Task: estimate the DFT-r2SCAN result for Ca2HfGeO6 (R3).
Answer: magnetization M 0.00 μB per atom

Q: What does r²SCAN+rVV10 with HSE06 band edges give for a cubic TiW(100) [bcc (100)] contact to cubic BaSnO3(100) (remark: this method failed a lab check: a barrier's change between two metals on one substrate)?
A: The electron barrier height is -1.09 eV and the hole barrier height is 3.68 eV.

Task: estimate the DFT-r2SCAN result for Fe9Co6B2 (I41/amd).
Answer: enthalpy of formation -0.22 eV per atom

Q: What does r²SCAN+rVV10 with HSE06 band edges give for hexagonal CdSe(10-10) with a cubic LiCl(100) overlayer, lattice match 2?
A: The VBO (LiCl relative to CdSe) is -2.30 eV and the CBO (LiCl relative to CdSe) is 4.14 eV.

Task: estimate the r²SCAN+rVV10 result for face-centered cubic Pt(111) deposited on hexagonal ZnS(0001)A [4H polytype].
Answer: d_min (film–substrate) 2.20 Å and dipole potential step across the interface -0.0434 eV

Q: What does r²SCAN+rVV10 give for Hf4Ga2N (P4/mmm) (partner: MgO(001))?
A: The work of adhesion to the MgO(001) surface from r2SCAN with the rVV10 van der Waals correction is 2.15 J/m^2.

Task: estimate the r²SCAN+rVV10 with HSE06 band edges result for trigonal Se(10-10) with a hexagonal MoSe2(0001) overlayer.
Answer: VBO (MoSe2 relative to Se) 0.0411 eV and CBO (MoSe2 relative to Se) -0.133 eV

Q: What does r²SCAN+rVV10 with HSE06 band edges give for cubic Li2S(111) with a B1 LiF(100) overlayer?
A: The VBO (LiF relative to Li2S) is -4.61 eV and the CBO (LiF relative to Li2S) is 2.92 eV.

Q: What does r²SCAN+rVV10 with HSE06 band edges give for tetragonal ThOSe(001) with a cubic NaCl(100) overlayer?
A: The VBO (NaCl relative to ThOSe) is -2.32 eV and the CBO (NaCl relative to ThOSe) is 3.06 eV.

Task: estimate the DFT-r2SCAN result for Ca4Bi2O9 (P-3c1).
Answer: enthalpy of formation -2.25 eV per atom

Task: estimate the r²SCAN+rVV10 result for α-Ti2Se(110) deposited on cubic LiBr(110) (remark: this method failed a lab check: work of separation).
Answer: interfacial work of separation 0.775 J/m^2

Task: estimate the r²SCAN+rVV10 with HSE06 band edges result for cubic PbS(100) with a cubic NaBr(100) overlayer, lattice match 2.
Answer: VBO (NaBr relative to PbS) -2.55 eV and CBO (NaBr relative to PbS) 2.34 eV

Task: estimate the r²SCAN+rVV10 with HSE06 band edges result for anti-K2NiF4-type Ca4P2O(001) with a cubic Ar(111) overlayer.
Answer: VBO (Ar relative to Ca4P2O) -7.29 eV and CBO (Ar relative to Ca4P2O) 1.08 eV

Task: estimate the r²SCAN with HSE06 band edges result for amorphous HfO2 covered by Be3Ir (remark: a learned potential made the glass; doubtful).
Answer: hole barrier height 4.25 eV

Task: estimate the r²SCAN+rVV10 result for trigonal MgO2H2(0001) deposited on rhombohedral Al2O3(0001).
Answer: interfacial work of separation 1.23 J/m^2, d_min (film–substrate) 1.68 Å and dipole potential step across the interface -3.93 eV

Task: estimate the HSE06+SOC result for an Al0.5In0.5As/Al0.125In0.875P heterostructure on a (001) InP substrate.
Answer: CBO (Al0.125In0.875P relative to Al0.5In0.5As) -0.0570 eV, VBO (Al0.5In0.5As relative to Al0.125In0.875P) 0.201 eV, calculated energy gap of Al0.5In0.5As 1.43 eV and calculated energy gap of Al0.125In0.875P 1.57 eV

Task: estimate the r²SCAN+rVV10 result for hexagonal NbN(10-10) deposited on monoclinic Pt6Si5(001).
Answer: interfacial work of separation 2.24 J/m^2, d_min (film–substrate) 1.79 Å and Φ(NbN) − Φ(Pt6Si5) 0.228 eV

Task: estimate the r²SCAN+rVV10 with HSE06 band edges result for t-ZrO2(001) with a cubic KZnF3(100) overlayer.
Answer: VBO (KZnF3 relative to ZrO2) -0.268 eV and CBO (KZnF3 relative to ZrO2) 0.417 eV

Task: estimate the r²SCAN with HSE06 band edges result for TiC on top of GaP(110) (remark: this method failed a lab check: a barrier's change between two contacts on one III–V crystal; this method failed a lab check: a barrier's change between two nitrides or other such compounds on Si or Ge).
Answer: electron barrier height 0.918 eV and hole barrier height 1.32 eV

Task: estimate the r²SCAN+rVV10 result for face-centered cubic Al(100) deposited on orthorhombic CaSnO3(010).
Answer: d_min (film–substrate) 1.87 Å and dipole potential step across the interface 0.785 eV

Q: What does r²SCAN+rVV10 give for B1 LiF(100) deposited on tetragonal BaMoO4(001)?
A: The interfacial work of separation is 0.456 J/m^2, the d_min (film–substrate) is 2.16 Å and the dipole potential step across the interface is -0.158 eV.

Task: estimate the r²SCAN+rVV10 with HSE06 band edges result for an inverse perovskite Ti3InN(100) contact to cubic SrS(100) (remark: this method failed a lab check: a barrier's change between two metals on one substrate).
Answer: electron barrier height 0.317 eV and hole barrier height 3.10 eV

Q: What does r²SCAN+rVV10 with HSE06 band edges give for cubic Sc2O3(100) with a t-ZrO2(001) overlayer?
A: The VBO (ZrO2 relative to Sc2O3) is -0.579 eV and the CBO (ZrO2 relative to Sc2O3) is -0.572 eV.

Q: What does r²SCAN+rVV10 give for Fm-3m Au(111) on P63/m Si3N4(10-10) (remark: this method failed a lab check: work of separation)?
A: The interfacial work of separation is 1.66 J/m^2.